Relaxed structures from a DFT study of the aqueous equilibrium [Ce(H2O)8]³⁺ + C6H15NO3 ⇌ [Ce(C6H15NO3)(H2O)5]³⁺ + 3 H2O; ligand, in any protonation state: triethanolamine

They can include metastable forms and fragments. Learned potentials proposed many of the starting structures.

A dissolved species (6 C, 1 Ce, 25 H, 1 N and 8 O atoms, charge +3, doublet), relaxed in B3LYP-D4 in a continuum of water:
41
pbc="F F F"
Ce -1.003 -0.524 0.092
N 1.556 0.59 -0.28
C 1.699 0.777 -1.74
C 0.56 1.565 -2.353
O -0.673 0.94 -1.955
C 1.713 1.863 0.47
C 0.394 2.54 0.811
O -0.505 1.617 1.442
C 2.531 -0.42 0.191
C 2.183 -0.977 1.555
O 0.855 -1.526 1.482
H 1.729 -0.22 -2.2
H 2.65 1.287 -1.981
H 0.561 2.616 -2.031
H 0.653 1.542 -3.45
H 2.232 1.65 1.413
H 2.351 2.567 -0.094
H -0.134 2.905 -0.077
H 0.58 3.398 1.475
H 2.545 -1.244 -0.535
H 3.554 0 0.226
H 2.899 -1.771 1.817
H 2.215 -0.207 2.34
O 0.009 -2.247 -1.587
O -2.797 -1.318 -1.626
O -1.974 -0.656 2.515
O -3.078 1.031 0.146
O -1.747 -2.972 0.669
H -1.475 -3.311 1.536
H -3.955 0.617 0.191
H -2.938 -0.557 2.572
H -3.424 -0.647 -1.937
H 0.97 -2.374 -1.564
H -1.773 -1.462 3.017
H 0.598 -1.903 2.338
H -3.053 1.67 0.875
H -0.189 1.395 2.332
H -3.344 -2.058 -1.319
H -1.433 1.445 -2.283
H -0.198 -2.046 -2.513
H -1.344 -3.575 0.023

A dissolved species (6 C, 1 Ce, 23 H, 1 N and 7 O atoms, charge +3, doublet), relaxed in B3LYP-D4 in a continuum of water:
38
pbc="F F F"
Ce 0.244 -0.345 1.164
N -0.53 0.307 -1.409
C -1.182 1.635 -1.322
C -0.331 2.685 -0.638
O 0.123 2.137 0.612
C 0.622 0.296 -2.347
C 1.96 0.613 -1.705
O 2.108 -0.24 -0.555
C -1.54 -0.704 -1.806
C -1.097 -2.126 -1.533
O -0.782 -2.227 -0.13
H -1.458 2.002 -2.327
H -2.11 1.505 -0.748
H -0.944 3.581 -0.453
H 0.535 2.982 -1.246
H 0.446 1.001 -3.179
H 0.695 -0.707 -2.785
H 2.762 0.399 -2.428
H 2.049 1.661 -1.391
H -2.453 -0.505 -1.227
H -1.797 -0.608 -2.877
H -0.214 -2.414 -2.123
H -1.92 -2.814 -1.777
O 2.194 -1.879 1.869
O -2.134 0.376 1.775
O -0.648 -1.963 2.981
O 1.276 0.785 3.222
H -1.568 -2.249 2.866
H 2.239 0.715 3.323
H 2.659 -2.347 1.156
H -2.446 0.193 2.675
H 1.942 -2.567 2.506
H 0.731 2.748 1.056
H 3.004 -0.161 -0.19
H -0.593 -1.643 3.896
H -2.376 1.298 1.592
H -0.529 -3.135 0.101
H 1.062 1.715 3.4

A dissolved species (6 C, 1 Ce, 27 H, 1 N and 9 O atoms, charge +3, doublet), relaxed in B3LYP-D4 in a continuum of water:
44
pbc="F F F"
Ce -0.602 0.09 0.816
N 1.079 0.16 -1.51
C 2.504 0.3 -1.122
C 2.813 -0.161 0.295
O 1.926 0.459 1.238
C 0.81 -1.114 -2.21
C 0.983 -2.341 -1.34
O 0.193 -2.168 -0.154
C 0.675 1.301 -2.364
C -0.824 1.468 -2.487
O -1.35 1.655 -1.164
H 3.162 -0.236 -1.831
H 2.766 1.365 -1.186
H 3.857 0.091 0.539
H 2.684 -1.24 0.434
H -0.224 -1.093 -2.575
H 1.471 -1.217 -3.092
H 2.035 -2.505 -1.062
H 0.637 -3.227 -1.895
H 1.084 2.216 -1.915
H 1.106 1.206 -3.379
H -1.036 2.356 -3.102
H -1.31 0.6 -2.957
O 0.143 2.622 0.933
O -2.423 -1.011 -0.719
O -0.491 0.98 3.276
O -2.378 -1.258 2.223
O 0.513 -1.54 2.718
O -2.825 1.408 1.237
H -2.759 -2.034 1.783
H 1.469 -1.652 2.6
H -0.318 3 0.166
H -2.74 2.347 1.466
H -0.205 0.189 3.765
H -2.488 -1.975 -0.633
H -2.317 1.727 -1.194
H 0.402 -2.858 0.494
H -3.325 -0.68 -0.591
H -0.166 3.12 1.705
H 0.16 -2.435 2.838
H -1.344 1.233 3.661
H 2.04 1.424 1.217
H -3.293 0.998 1.981
H -2.092 -1.572 3.095

A dissolved species (6 C, 1 Ce, 21 H, 1 N and 6 O atoms, charge +3, doublet), relaxed in B3LYP-D4 in a continuum of water:
35
pbc="F F F"
Ce 1.255 -0.198 0.913
N -0.835 0.62 -0.663
C -1.706 1.44 0.212
C -2.119 0.729 1.483
O -0.919 0.249 2.12
C -1.549 -0.54 -1.257
C -1.384 -1.832 -0.469
O 0.008 -2.094 -0.203
C -0.256 1.49 -1.718
C 0.93 0.863 -2.417
O 1.901 0.522 -1.409
H -1.14 2.342 0.484
H -2.614 1.761 -0.329
H -2.797 -0.115 1.29
H -2.634 1.44 2.146
H -1.152 -0.712 -2.266
H -2.624 -0.315 -1.369
H -1.867 -1.795 0.514
H -1.818 -2.67 -1.034
H -1.019 1.758 -2.471
H 0.072 2.422 -1.236
H 1.364 1.59 -3.12
H 0.657 -0.045 -2.976
O 1.409 -1.721 2.945
O 1.854 2.241 1.241
O 3.164 -1.726 0.232
H 3.232 -2.013 -0.693
H 0.917 -1.449 3.737
H 1.505 2.851 0.569
H 2.679 0.103 -1.81
H 3.361 -2.512 0.767
H 0.455 -2.381 -1.017
H 1.178 -2.654 2.806
H -1.134 -0.287 2.9
H 1.628 2.641 2.097

A dissolved species (6 C, 1 Ce, 25 H, 1 N and 8 O atoms, charge +3, doublet), relaxed in B3LYP-D4 in a continuum of water:
41
pbc="F F F"
Ce -0.789 0.602 -0.608
N 1.152 -1.01 0.652
C 0.927 -1.074 2.118
C 0.228 0.14 2.702
O -0.968 0.366 1.936
C 1.047 -2.364 0.056
C -0.379 -2.861 -0.032
O -1.129 -1.908 -0.805
C 2.466 -0.427 0.305
C 2.569 1.056 0.593
O 1.439 1.703 -0.016
H 1.884 -1.227 2.647
H 0.299 -1.948 2.33
H 0.849 1.045 2.68
H -0.038 -0.072 3.749
H 1.649 -3.096 0.627
H 1.467 -2.318 -0.958
H -0.844 -2.973 0.959
H -0.392 -3.84 -0.535
H 2.624 -0.589 -0.769
H 3.28 -0.948 0.844
H 3.502 1.442 0.155
H 2.583 1.272 1.671
O -1.599 2.894 0.315
O 0.652 -0.127 -2.641
O -2.409 0.319 -2.608
O -3.268 0.158 0.106
O -0.458 2.597 -2.284
H 0.732 -1.087 -2.758
H -1.995 3.497 -0.335
H -0.144 2.292 -3.151
H -3.911 0.838 -0.15
H -1.966 0.146 -3.454
H -2.062 -2.171 -0.851
H 1.444 2.653 0.176
H -3.404 0.023 1.057
H 1.562 0.208 -2.653
H 0.2 3.249 -1.995
H -2.214 2.888 1.065
H -1.516 1.038 2.372
H -3.068 -0.388 -2.513

A dissolved species (6 C, 1 Ce, 27 H, 1 N and 9 O atoms, charge +3, doublet), relaxed in B3LYP-D4 in a continuum of water:
44
pbc="F F F"
Ce 1.33 -1.787 0.314
N -1.531 1.553 -0.061
C -1.973 1.022 -1.406
C -0.969 0.053 -2.007
O -0.677 -1.022 -1.114
C -2.62 1.455 0.984
C -2.732 0.049 1.544
O -1.547 -0.294 2.246
C -0.96 2.947 -0.109
C 0.351 3.066 -0.86
O 1.406 2.354 -0.193
H -2.934 0.516 -1.26
H -2.134 1.875 -2.078
H -0.01 0.535 -2.227
H -1.388 -0.33 -2.95
H -3.558 1.787 0.52
H -2.355 2.15 1.789
H -3.603 0.04 2.222
H -2.929 -0.683 0.744
H -1.723 3.588 -0.57
H -0.813 3.261 0.932
H 0.599 4.135 -0.914
H 0.274 2.69 -1.89
O 1.16 0.303 1.793
O 1.423 -3.184 -1.861
O 3.778 -1.552 1.167
O 2.201 -4.096 1.092
O 2.386 0.022 -1.205
O -0.528 -2.54 1.405
H 4.137 -0.651 1.178
H 1.096 -2.745 -2.663
H 1.599 -4.847 0.97
H 1.26 1.104 1.235
H 2.061 0.919 -0.948
H -0.446 -3.21 2.098
H -0.785 0.925 0.27
H -1.472 -1.553 -0.942
H 2.056 2.985 0.151
H 2.255 -0.047 -2.163
H 0.228 0.311 2.108
H -1.226 -1.207 1.955
H 2.274 -3.577 -2.11
H 3.064 -4.403 0.772
H 3.975 -1.917 2.044

A dissolved species (6 C, 1 Ce, 27 H, 1 N and 9 O atoms, charge +3, doublet), relaxed in B3LYP-D4 in a continuum of water:
44
pbc="F F F"
Ce -0.237 0.076 1.206
N -0.064 -0.392 -1.627
C 0.435 0.742 -2.443
C 1.871 1.202 -2.243
O 2.144 1.764 -0.96
C 0.733 -1.622 -1.86
C 1.84 -1.834 -0.849
O 1.223 -1.911 0.448
C -1.479 -0.65 -2
C -2.45 0.415 -1.536
O -2.39 0.481 -0.102
H 0.338 0.475 -3.514
H -0.223 1.604 -2.272
H 2.063 1.958 -3.024
H 2.594 0.39 -2.4
H 0.056 -2.485 -1.796
H 1.163 -1.625 -2.877
H 2.358 -2.781 -1.069
H 2.579 -1.021 -0.852
H -1.776 -1.607 -1.549
H -1.578 -0.755 -3.097
H -2.226 1.405 -1.958
H -3.466 0.128 -1.85
O -2.272 0.36 2.786
O -0.21 2.552 0.285
O -1.59 -2.154 1.189
O 0.205 1.798 3.137
O 0.51 -1.318 3.253
O 2.258 0.724 1.465
H 2.456 1.006 0.534
H -2.979 -0.287 2.635
H -0.233 3.227 0.983
H -2.401 -2.071 0.664
H 1.17 1.897 3.177
H 0.641 -0.801 4.064
H 1.361 2.263 -0.646
H -0.936 2.772 -0.321
H -2.957 1.196 0.228
H -0.067 1.558 4.037
H -1.056 -2.822 0.73
H -0.074 -2.051 3.506
H -2.086 0.316 3.737
H 2.857 -0.013 1.659
H 1.891 -2.107 1.124

A dissolved species (6 C, 1 Ce, 23 H, 1 N and 7 O atoms, charge +3, doublet), relaxed in B3LYP-D4 in a continuum of water:
38
pbc="F F F"
Ce 0.183 -0.304 1.171
N -0.529 0.322 -1.427
C -1.167 1.658 -1.369
C -0.318 2.706 -0.68
O 0.094 2.17 0.591
C 0.641 0.285 -2.34
C 1.97 0.58 -1.669
O 2.073 -0.267 -0.51
C -1.544 -0.682 -1.83
C -1.122 -2.105 -1.533
O -0.826 -2.191 -0.125
H -1.418 2.016 -2.384
H -2.108 1.546 -0.812
H -0.922 3.613 -0.524
H 0.568 2.981 -1.269
H 0.496 0.989 -3.178
H 0.705 -0.721 -2.772
H 2.785 0.346 -2.371
H 2.072 1.629 -1.36
H -2.465 -0.467 -1.27
H -1.781 -0.595 -2.906
H -0.234 -2.41 -2.108
H -1.949 -2.787 -1.78
O 2.133 -1.812 1.918
O -2.182 0.458 1.729
O -0.797 -1.895 2.979
O 1.212 0.832 3.228
H -0.805 -2.84 2.757
H 2.181 0.852 3.278
H 2.479 -2.443 1.267
H -2.609 0.106 2.526
H 1.963 -2.334 2.719
H 0.692 2.783 1.046
H 2.966 -0.217 -0.133
H -0.382 -1.844 3.856
H -2.377 1.409 1.716
H -0.597 -3.101 0.123
H 0.922 1.731 3.451

A dissolved species with 12 outer waters (6 C, 1 Ce, 49 H, 1 N and 20 O atoms, charge +3, doublet), relaxed in B3LYP-D4 in a continuum of water:
77
pbc="F F F"
Ce 0.157 0.636 -0.584
N 2.782 1.658 -0.619
C 3.053 2.031 -2.024
C 1.971 2.905 -2.635
O 0.703 2.297 -2.377
C 2.917 2.809 0.305
C 1.628 3.592 0.512
O 0.559 2.715 0.879
C 3.673 0.548 -0.21
C 3.171 -0.193 1.013
O 1.874 -0.738 0.716
H 3.12 1.101 -2.602
H 4.024 2.553 -2.113
H 1.987 3.927 -2.229
H 2.143 2.975 -3.722
H 3.231 2.428 1.285
H 3.712 3.492 -0.046
H 1.305 4.122 -0.39
H 1.784 4.343 1.303
H 3.737 -0.16 -1.046
H 4.698 0.915 -0.01
H 3.869 -1.009 1.253
H 3.094 0.464 1.893
O 1.346 -0.762 -2.373
O -1.517 0.165 -2.512
O -0.826 0.225 1.894
O -2.11 1.959 -0.229
O -0.94 -1.738 -0.291
H -0.506 -2.362 0.31
H -2.733 1.254 0.053
H -1.784 0.111 1.752
H -2.483 0.239 -2.338
H 1.679 -1.633 -2.03
H -0.498 -0.642 2.2
H 1.493 -1.173 1.52
H -1.995 2.532 0.545
H 0.629 2.495 1.839
H -1.403 -0.771 -2.771
H -0.064 2.907 -2.542
H 0.869 -0.954 -3.193
H -0.999 -2.183 -1.165
O -1.359 -2.742 -2.824
H -0.914 -2.812 -3.683
H -2.336 -2.792 -3.005
O -1.657 3.557 -2.516
H -1.98 3.058 -1.735
H -1.715 4.491 -2.264
O -4.225 -0.134 -1.986
H -4.947 0.503 -2.099
H -4.099 -0.245 -1.012
O 1.955 -0.211 4.622
H 2.899 -0.12 4.421
H 1.538 0.616 4.281
O -4.156 -1.694 2.798
H -4.671 -2.506 2.677
H -3.324 -1.979 3.251
O 0.54 1.892 3.495
H 0.077 2.48 4.111
H -0.149 1.298 3.109
O -4.021 -2.598 -3.199
H -4.562 -3.246 -2.723
H -4.208 -1.731 -2.763
O -3.298 -0.475 0.536
H -2.558 -1.051 0.24
H -3.699 -0.934 1.319
O 0.727 -1.878 2.913
H 1.061 -2.788 2.946
H 1.226 -1.366 3.61
O 2.235 -2.946 -1.075
H 1.491 -3.592 -1.091
H 2.087 -2.374 -0.296
O 0.141 -4.733 -1.449
H -0.495 -4.157 -1.926
H -0.343 -5.049 -0.672
O -1.838 -2.459 4.081
H -1.808 -2.12 4.988
H -0.962 -2.237 3.699

A dissolved species with 12 outer waters (6 C, 1 Ce, 49 H, 1 N and 20 O atoms, charge +3, doublet), relaxed in B3LYP-D4 in a continuum of water:
77
pbc="F F F"
Ce -0.103 0.124 0.202
N 2.252 1.75 -0.061
C 2.156 2.425 -1.369
C 0.809 3.077 -1.593
O -0.21 2.088 -1.416
C 2.342 2.721 1.059
C 1.037 2.892 1.82
O 0.532 1.622 2.255
C 3.394 0.813 -0.058
C 3.327 -0.186 1.078
O 2.096 -0.913 0.987
H 2.311 1.669 -2.149
H 2.949 3.19 -1.478
H 0.639 3.917 -0.898
H 0.767 3.476 -2.619
H 3.108 2.378 1.766
H 2.674 3.707 0.688
H 0.254 3.337 1.193
H 1.196 3.551 2.688
H 3.382 0.266 -1.009
H 4.357 1.356 0
H 4.18 -0.879 0.997
H 3.386 0.31 2.059
O 1.072 -0.631 -1.937
O -2.114 -0.35 -1.411
O -1.099 -0.919 2.384
O -2.087 1.669 0.87
O -0.377 -2.486 0.056
H -0.55 -3.016 0.87
H -2.888 1.702 0.306
H -1.568 -0.3 2.984
H -2.883 0.264 -1.34
H 1.287 -1.59 -1.956
H -1.498 -1.812 2.453
H 1.924 -1.374 1.847
H -2.371 1.639 1.803
H 1.122 1.259 2.972
H -2.474 -1.266 -1.421
H -1.037 2.393 -1.862
H 0.497 -0.484 -2.724
H 0.294 -2.957 -0.486
O -1.298 -3.657 2.342
H -0.648 -4.022 2.986
H -1.979 -4.337 2.227
O -3.938 1.643 -1.166
H -3.531 2.213 -1.864
H -4.892 1.624 -1.328
O 0.724 -4.422 4.075
H 1.3 -5.147 3.782
H 0.509 -4.626 4.999
O -0.873 -0.412 -3.857
H -1.44 -0.297 -3.059
H -1.06 0.366 -4.426
O -2.559 -3.045 -1.5
H -1.823 -3.012 -0.842
H -3.264 -3.574 -1.099
O 1.211 -3.379 -1.977
H 0.528 -3.455 -2.693
H 1.922 -4 -2.192
O 2.042 0.689 4.268
H 1.871 -0.275 4.151
H 1.637 0.919 5.118
O -2.324 2.994 -2.861
H -2.367 3.96 -2.925
H -2.109 2.67 -3.769
O -0.869 -3.236 -3.735
H -1.566 -3.298 -3.047
H -0.848 -2.279 -3.953
O 1.329 -1.786 3.405
H 0.423 -1.494 3.152
H 1.23 -2.718 3.698
O -1.877 1.388 3.616
H -0.976 1.673 3.345
H -2.037 1.755 4.498
O -1.538 1.921 -5.269
H -2.198 1.824 -5.974
H -0.8 2.399 -5.679

A dissolved species with 12 outer waters (6 C, 1 Ce, 47 H, 1 N and 19 O atoms, charge +3, doublet), relaxed in B3LYP-D4 in a continuum of water:
74
pbc="F F F"
Ce -0.183 0.294 -0.323
N -1.017 1.61 -2.652
C -1.499 2.931 -2.196
C -0.445 3.697 -1.425
O 0.079 2.828 -0.421
C 0.082 1.716 -3.646
C 1.472 1.59 -3.043
O 1.477 0.427 -2.209
C -2.152 0.831 -3.196
C -1.849 -0.65 -3.272
O -1.557 -1.112 -1.945
H -1.841 3.544 -3.051
H -2.365 2.756 -1.541
H -0.908 4.583 -0.962
H 0.368 4.046 -2.081
H 0.008 2.667 -4.203
H -0.037 0.907 -4.377
H 2.206 1.472 -3.855
H 1.756 2.47 -2.448
H -3.011 0.977 -2.526
H -2.445 1.199 -4.197
H -0.993 -0.865 -3.929
H -2.728 -1.183 -3.668
O 1.3 -1.822 -0.273
O -2.007 1.446 1.118
O -1.219 -1.48 1.309
O 1.796 0.968 1.161
H -2.141 -1.189 1.497
H 2.593 0.401 1.314
H 2.171 -1.631 -0.686
H -2.801 0.87 1.243
H 1.514 -2.135 0.647
H 0.804 3.266 0.092
H 2.389 0.151 -1.952
H -0.77 -1.485 2.19
H -2.32 2.298 0.777
H -1.149 -2.031 -1.971
H 2.106 1.902 1.123
O 2.066 3.682 1.155
H 2.772 4.31 0.943
H 1.693 3.941 2.039
O -3.928 -2.106 -0.768
H -3.174 -1.666 -1.218
H -3.505 -2.899 -0.376
O -3.816 -0.515 1.407
H -4.491 -0.694 2.078
H -4.027 -1.083 0.618
O 3.705 -0.769 -1.227
H 3.997 -0.713 -0.287
H 4.397 -1.247 -1.707
O 0.055 -1.281 3.722
H -0.368 -1.602 4.533
H -0.008 -0.294 3.739
O -2.08 -3.941 0.363
H -2.127 -4.657 1.012
H -1.702 -3.162 0.836
O 3.9 -0.709 1.503
H 3.362 -1.454 1.874
H 4.596 -0.515 2.149
O 2.031 -2.512 2.231
H 2.102 -3.475 2.438
H 1.379 -2.129 2.86
O 0.872 4.019 3.559
H 0.45 3.126 3.536
H 0.135 4.649 3.559
O -0.04 1.413 3.219
H 0.689 1.24 2.58
H -0.827 1.48 2.637
O -0.358 -3.457 -1.757
H 0.355 -3.013 -1.241
H -0.941 -3.84 -1.064
O 2.294 -5.204 2.703
H 2.263 -5.454 3.64
H 1.594 -5.732 2.287

A dissolved species with 12 outer waters (6 C, 1 Ce, 47 H, 1 N and 19 O atoms, charge +3, doublet), relaxed in B3LYP-D4 in a continuum of water:
74
pbc="F F F"
Ce -0.062 0.246 -0.058
N -1.012 0.816 -2.574
C -1.235 2.278 -2.644
C -0.052 3.109 -2.165
O 0.497 2.534 -0.972
C -0.081 0.32 -3.615
C 1.389 0.452 -3.262
O 1.624 -0.158 -1.984
C -2.323 0.131 -2.666
C -2.258 -1.344 -2.324
O -1.634 -1.516 -1.04
H -1.494 2.582 -3.675
H -2.097 2.499 -2.004
H -0.4 4.132 -1.959
H 0.739 3.174 -2.927
H -0.268 0.835 -4.575
H -0.285 -0.745 -3.775
H 1.981 -0.066 -4.034
H 1.726 1.495 -3.227
H -3.001 0.627 -1.958
H -2.761 0.242 -3.676
H -1.692 -1.921 -3.07
H -3.284 -1.745 -2.297
O 1.558 -1.635 0.689
O -2.06 1.662 0.468
O -1.125 -0.785 2.121
O 1.305 1.436 1.8
H -2.053 -1.066 1.942
H 2.224 1.064 1.804
H 1.77 -2.238 -0.059
H -2.998 1.35 0.519
H 1.242 -2.197 1.438
H 0.627 3.218 -0.268
H 2.533 0.125 -1.662
H -1.139 -0.09 2.819
H -1.954 2.362 1.153
H -1.235 -2.448 -1.005
H 1.372 2.405 1.648
O -4.615 0.737 0.534
H -5.131 1.057 1.289
H -4.371 -0.192 0.76
O -0.585 -5.082 1.356
H -1.479 -5.312 1.653
H -0.291 -4.354 1.955
O -3.451 -1.68 1.011
H -3.828 -2.564 1.131
H -2.873 -1.727 0.211
O 5.597 -0.759 3.148
H 5.989 -1.612 2.9
H 5.328 -0.877 4.073
O -0.57 1.334 3.783
H -0.294 1.25 4.708
H 0.257 1.354 3.244
O -0.609 -3.895 -1.117
H -0.583 -4.336 -0.232
H 0.323 -3.688 -1.35
O -1.535 3.506 2.446
H -1.279 2.831 3.12
H -2.195 4.08 2.863
O 3.582 0.046 1.458
H 4.278 -0.276 2.079
H 2.99 -0.715 1.257
O 1.884 -2.869 -1.742
H 1.819 -1.927 -2.03
H 2.704 -3.219 -2.119
O 4.005 0.627 -1.152
H 3.966 0.487 -0.171
H 4.095 1.585 -1.272
O 0.362 -2.932 2.756
H -0.258 -2.16 2.702
H 0.72 -2.942 3.656
O 0.801 4.068 1.186
H 1.214 4.937 1.298
H -0.053 4.079 1.683

A dissolved species with 12 outer waters (6 C, 1 Ce, 51 H, 1 N and 21 O atoms, charge +3, doublet), relaxed in B3LYP-D4 in a continuum of water:
80
pbc="F F F"
Ce 0.335 0.059 -0.481
N 2.251 0.452 -2.491
C 3.579 0.761 -1.912
C 3.861 0.091 -0.575
O 2.801 0.343 0.356
C 2.247 -0.799 -3.282
C 2.449 -2.053 -2.448
O 1.648 -1.946 -1.272
C 1.81 1.585 -3.34
C 0.337 1.549 -3.689
O -0.421 1.553 -2.476
H 4.386 0.505 -2.625
H 3.621 1.847 -1.752
H 4.807 0.489 -0.174
H 3.965 -0.995 -0.652
H 1.274 -0.872 -3.783
H 3.024 -0.759 -4.068
H 3.505 -2.195 -2.17
H 2.138 -2.927 -3.041
H 2.008 2.512 -2.785
H 2.399 1.625 -4.276
H 0.096 2.445 -4.284
H 0.071 0.666 -4.291
O 0.522 2.684 -0.169
O -1.083 -1.267 -2.16
O 0.446 0.548 2.124
O -0.686 -1.941 0.811
O 2.256 -1.499 2.357
O -2.054 0.785 0.355
H -1.554 -2.231 0.427
H 2.603 -0.941 1.624
H 0.274 2.903 -1.085
H -2.033 1.715 0.696
H 0.936 -0.252 2.429
H -1.087 -2.254 -2.075
H -1.39 1.543 -2.705
H 1.52 -2.819 -0.825
H -2.02 -1.011 -2.155
H -0.233 3.005 0.386
H 1.913 -2.294 1.919
H -0.424 0.537 2.58
H 2.892 1.278 0.698
H -2.211 0.235 1.139
H -0.853 -1.884 1.782
O 2.96 2.916 1.075
H 2.655 2.937 2.008
H 2.131 3.051 0.563
O 0.822 -4.084 0.087
H 1.283 -4.619 0.75
H 0.286 -3.413 0.577
O -1.898 0.742 3.692
H -1.633 1.663 3.93
H -2.785 0.824 3.312
O -2.975 1.468 -3.261
H -3.409 0.832 -2.646
H -3.454 2.302 -3.144
O -1.313 -3.991 -1.822
H -2.032 -3.782 -1.187
H -0.562 -4.251 -1.253
O -1.424 -1.953 3.455
H -1.511 -1.021 3.753
H -0.905 -2.408 4.135
O 1.619 2.598 3.511
H 1.26 1.799 3.049
H 2.109 2.259 4.276
O -3.133 -2.782 -0.092
H -3.525 -2.843 0.813
H -3.505 -1.978 -0.513
O -0.981 3.304 3.937
H -1.175 3.982 4.602
H 0.002 3.19 3.92
O -3.861 -0.332 -1.333
H -4.799 -0.155 -1.162
H -3.354 0.187 -0.661
O -3.846 -2.979 2.548
H -4.567 -2.424 2.881
H -3.028 -2.611 2.955
O -1.68 3.308 1.298
H -2.209 4.077 1.039
H -1.493 3.406 2.265

A dissolved species with 12 outer waters (6 C, 1 Ce, 51 H, 1 N and 21 O atoms, charge +3, doublet), relaxed in B3LYP-D4 in a continuum of water:
80
pbc="F F F"
Ce 0.464 -0.108 -0.012
N 2.179 0.186 -2.208
C 3.559 0.481 -1.762
C 3.976 -0.196 -0.463
O 3.02 0.035 0.581
C 2.058 -1.088 -2.948
C 2.327 -2.326 -2.111
O 1.637 -2.21 -0.866
C 1.685 1.3 -3.049
C 0.19 1.26 -3.289
O -0.477 1.192 -2.027
H 4.29 0.223 -2.552
H 3.621 1.567 -1.605
H 4.955 0.206 -0.16
H 4.084 -1.28 -0.562
H 1.032 -1.153 -3.331
H 2.738 -1.095 -3.821
H 3.402 -2.471 -1.929
H 1.965 -3.208 -2.666
H 1.937 2.239 -2.538
H 2.202 1.315 -4.028
H -0.104 2.178 -3.824
H -0.108 0.402 -3.911
O 0.935 2.515 0.179
O -1.232 -1.578 -1.377
O 0.758 0.641 2.421
O -0.547 -2.006 1.496
O 3.3 -2.122 2.376
O -1.819 0.793 0.538
H -1.516 -1.931 1.668
H 3.215 -1.346 1.778
H 0.899 2.89 -0.714
H -2.174 1.626 0.151
H 0.86 -0.133 3.02
H -1.609 -2.317 -0.877
H -1.432 0.981 -2.174
H 1.926 -2.942 -0.262
H -1.994 -1.051 -1.709
H 0.277 3.043 0.703
H 3.064 -2.895 1.818
H 0.056 1.196 2.836
H 3.194 0.931 0.977
H -2.235 0.727 1.42
H -0.108 -1.978 2.379
O -5.016 2.327 1.409
H -4.34 2.689 0.792
H -5.676 1.901 0.841
O -0.885 3.939 1.597
H -1.044 3.389 2.407
H -0.637 4.822 1.908
O 1.02 -1.751 3.711
H 1.924 -1.963 3.345
H 1.012 -2.007 4.644
O -0.225 -4.727 1.082
H -0.41 -3.766 1.216
H -0.518 -5.156 1.9
O -3.277 -1.909 1.939
H -3.608 -2.675 2.435
H -3.747 -1.94 1.09
O -3.409 0.694 2.928
H -3.499 -0.254 2.688
H -4.082 1.194 2.404
O -2.98 0.269 -2.418
H -3.718 0.66 -1.926
H -3.263 0.219 -3.366
O -3.571 0.086 -5.065
H -4.352 -0.449 -5.281
H -3.735 0.941 -5.494
O -1.233 2.142 3.585
H -2.055 1.605 3.449
H -1.185 2.343 4.532
O 3.392 2.567 1.373
H 2.499 2.731 0.986
H 3.293 2.732 2.323
O -2.873 3.222 -0.119
H -2.854 3.656 -0.985
H -2.194 3.672 0.439
O 2.398 -4.209 0.769
H 2.907 -4.924 0.36
H 1.487 -4.567 0.939
